- L21 Ni2TaAl, r2SCAN lattice parameters and atomic positions: PBEsol + Boltzmann transport with a constant mean free path (remark: the same calculation in r2SCAN missed its lab check; the lattice has imaginary phonons at 295 K in one or more functionals) apparent carrier density from the size of the mean Hall coefficient at 295 K 2.25 ×10²² cm⁻³, Hall mobility at 295 K per nm of mean free path 2.31 cm²/(V s)
- full-Heusler YPd2Pb, r2SCAN lattice parameters and atomic positions: LAK + Boltzmann transport with a constant mean free path (remark: the same calculation in r2SCAN missed its lab check; the lattice has imaginary phonons at 295 K in one or more functionals) apparent carrier density from the size of the mean Hall coefficient at 295 K 2.15 ×10²² cm⁻³, Hall mobility at 295 K per nm of mean free path 2.16 cm²/(V s)
- HfRuSi (P-62m, hexagonal), r2SCAN lattice parameters and atomic positions: r2SCAN + spin-orbit coupling + Boltzmann transport with a constant mean free path (remark: the same calculation in r2SCAN missed its lab check; so anisotropic that a polycrystal's value can lie far from the mean) apparent carrier density from the size of the mean Hall coefficient at 295 K 1.33 ×10²² cm⁻³, Hall mobility at 295 K per nm of mean free path 3.04 cm²/(V s)
- NbRh (Pmma), r2SCAN structure, axes b < c < a: r2SCAN + Boltzmann transport with a constant mean free path (remark: this method missed its lab check) apparent carrier density from the size of the mean Hall coefficient at 295 K 5.81 ×10²² cm⁻³, Hall mobility at 295 K per nm of mean free path 1.32 cm²/(V s)
- Sc3RhC4 (Immm, orthorhombic), r2SCAN-optimized geometry with lattice parameters a < b < c: HSE06 + Boltzmann transport with a constant mean free path (remark: the same calculation in r2SCAN missed its lab check; the lattice has imaginary phonons at 295 K in one or more functionals; so anisotropic that a polycrystal's value can lie far from the mean) apparent carrier density from the size of the mean Hall coefficient at 295 K 3.97 ×10²² cm⁻³, Hall mobility at 295 K per nm of mean free path 0.847 cm²/(V s)
- Li2Pd (P6/mmm, hexagonal), r2SCAN lattice parameters and atomic positions: PBEsol + Boltzmann transport with a constant mean free path (remark: the same calculation in r2SCAN missed its lab check; the lattice has imaginary phonons at 295 K in one or more functionals; so anisotropic that a polycrystal's value can lie far from the mean) apparent carrier density from the size of the mean Hall coefficient at 295 K 2.77 ×10²² cm⁻³, Hall mobility at 295 K per nm of mean free path 1.76 cm²/(V s)
- Li2CuSn2 (I41/amd), r2SCAN structure: LAK + Boltzmann transport with a constant mean free path (remark: the same calculation in r2SCAN missed its lab check) apparent carrier density from the size of the mean Hall coefficient at 295 K 1.26 ×10²² cm⁻³, Hall mobility at 295 K per nm of mean free path 2.96 cm²/(V s)
- YPdGe (Imm2, orthorhombic), r²SCAN geometry, a < c < b setting: r2SCAN + spin-orbit coupling + Boltzmann transport with a constant mean free path (remark: the same calculation in r2SCAN missed its lab check; so anisotropic that a polycrystal's value can lie far from the mean) apparent carrier density from the size of the mean Hall coefficient at 295 K 1.33 ×10²² cm⁻³, Hall mobility at 295 K per nm of mean free path 1.78 cm²/(V s)
- NP-LaPdSn, r²SCAN geometry, b < a < c setting: r2SCAN + spin-orbit coupling + Boltzmann transport with a constant mean free path (remark: the same calculation in r2SCAN missed its lab check) apparent carrier density from the size of the mean Hall coefficient at 295 K 4.76 ×10²² cm⁻³, Hall mobility at 295 K per nm of mean free path 0.623 cm²/(V s)
- filled beta-Mn-type Mo3Pt2N, r2SCAN lattice parameters and atomic positions: HSE06 + Boltzmann transport with a constant mean free path (remark: the same calculation in r2SCAN missed its lab check) apparent carrier density from the size of the mean Hall coefficient at 295 K 0.347 ×10²² cm⁻³, Hall mobility at 295 K per nm of mean free path 2.46 cm²/(V s)
- ReGe2 (C2/m), r2SCAN structure, axes b < c < a: PBEsol + Boltzmann transport with a constant mean free path (remark: the same calculation in r2SCAN missed its lab check; so anisotropic that a polycrystal's value can lie far from the mean) apparent carrier density from the size of the mean Hall coefficient at 295 K 1.74 ×10²² cm⁻³, Hall mobility at 295 K per nm of mean free path 1.08 cm²/(V s)
- B1 LuS, r2SCAN lattice parameters and atomic positions: HSE06 + Boltzmann transport with a constant mean free path (remark: the same calculation in r2SCAN missed its lab check) apparent carrier density from the size of the mean Hall coefficient at 295 K 3.29 ×10²² cm⁻³, Hall mobility at 295 K per nm of mean free path 2.02 cm²/(V s)
- Li3Zn2Sn4 (P6_3/mmc, hexagonal), r2SCAN lattice parameters and atomic positions: r2SCAN + Boltzmann transport with a constant mean free path (remark: this method missed its lab check) apparent carrier density from the size of the mean Hall coefficient at 295 K 0.511 ×10²² cm⁻³, Hall mobility at 295 K per nm of mean free path 3.80 cm²/(V s)
- Y4C5 (Pbam, orthorhombic), r2SCAN-optimized geometry with lattice parameters c < a < b: LAK + Boltzmann transport with a constant mean free path (remark: the same calculation in r2SCAN missed its lab check) apparent carrier density from the size of the mean Hall coefficient at 295 K 4.58 ×10²² cm⁻³, Hall mobility at 295 K per nm of mean free path 0.643 cm²/(V s)
- Hf3Te2 (I4/mmm), r2SCAN structure: r2SCAN + Boltzmann transport with a constant mean free path (remark: this method missed its lab check; without dispersion, so weakly bound layers or chains may lie too far apart; the bands' parts of the mean Hall coefficient nearly cancel, so unequal scattering could change even its sign; so anisotropic that a polycrystal's value can lie far from the mean) apparent carrier density from the size of the mean Hall coefficient at 295 K 4.47 ×10²² cm⁻³, Hall mobility at 295 K per nm of mean free path 0.506 cm²/(V s)
- Pt2ZrIn (Fm-3m, cubic), r2SCAN lattice parameters and atomic positions: HSE06 + Boltzmann transport with a constant mean free path (remark: the same calculation in r2SCAN missed its lab check; the lattice has imaginary phonons at 295 K in one or more functionals) apparent carrier density from the size of the mean Hall coefficient at 295 K 94.4 ×10²² cm⁻³, Hall mobility at 295 K per nm of mean free path 0.0639 cm²/(V s)
- Ti2Be17 (R-3m), r2SCAN structure: r2SCAN + Boltzmann transport with a constant mean free path (remark: this method missed its lab check) apparent carrier density from the size of the mean Hall coefficient at 295 K 2.10 ×10²² cm⁻³, Hall mobility at 295 K per nm of mean free path 1.70 cm²/(V s)
- Zr3Cu4Ge2 (P-62m, hexagonal), r2SCAN lattice parameters and atomic positions: LAK + Boltzmann transport with a constant mean free path (remark: the same calculation in r2SCAN missed its lab check) apparent carrier density from the size of the mean Hall coefficient at 295 K 0.735 ×10²² cm⁻³, Hall mobility at 295 K per nm of mean free path 2.60 cm²/(V s)
- CrB-type NiB, r²SCAN geometry, a < c < b setting: HSE06 + Boltzmann transport with a constant mean free path (remark: the same calculation in r2SCAN missed its lab check) apparent carrier density from the size of the mean Hall coefficient at 295 K 4.92 ×10²² cm⁻³, Hall mobility at 295 K per nm of mean free path 1.17 cm²/(V s)
- Li2Ta3N5 (C2/m), r2SCAN structure, axes b < c < a: r2SCAN + Boltzmann transport with a constant mean free path (remark: this method missed its lab check; so anisotropic that a polycrystal's value can lie far from the mean) apparent carrier density from the size of the mean Hall coefficient at 295 K 1.39 ×10²² cm⁻³, Hall mobility at 295 K per nm of mean free path 2.00 cm²/(V s)
- Sc9Ni5Ge8 (Immm, orthorhombic), r2SCAN-optimized geometry with lattice parameters a < b < c: r2SCAN + Boltzmann transport with a constant mean free path (remark: this method missed its lab check; may not be converged; so anisotropic that a polycrystal's value can lie far from the mean) apparent carrier density from the size of the mean Hall coefficient at 295 K 2.92 ×10²² cm⁻³, Hall mobility at 295 K per nm of mean free path 0.819 cm²/(V s)
- L12 ScPt3 (Pm-3m, cubic), r2SCAN lattice parameters and atomic positions: LAK + Boltzmann transport with a constant mean free path (remark: the same calculation in r2SCAN missed its lab check) apparent carrier density from the size of the mean Hall coefficient at 295 K 2.12 ×10²² cm⁻³, Hall mobility at 295 K per nm of mean free path 2.89 cm²/(V s)
- cuprostibite (Cu2Sb), r2SCAN lattice parameters and atomic positions: r2SCAN + spin-orbit coupling + Boltzmann transport with a constant mean free path (remark: the same calculation in r2SCAN missed its lab check) apparent carrier density from the size of the mean Hall coefficient at 295 K 4.45 ×10²² cm⁻³, Hall mobility at 295 K per nm of mean free path 1.16 cm²/(V s)
- HfCuGe2 (P4/nmm, tetragonal), r2SCAN lattice parameters and atomic positions: PBEsol + Boltzmann transport with a constant mean free path (remark: the same calculation in r2SCAN missed its lab check) apparent carrier density from the size of the mean Hall coefficient at 295 K 1.32 ×10²² cm⁻³, Hall mobility at 295 K per nm of mean free path 3.39 cm²/(V s)